Task: estimate the DFT-PBEsol result for a Ga-on-Sn substitution in trigonal Hf3Sn2S2Se8 (space group P-3m1) (sublattice concentration 1/6) (remark: doubtful).
Answer: total spin moment per cell 0.000 μ_B and maximum local spin moment 0.000 μ_B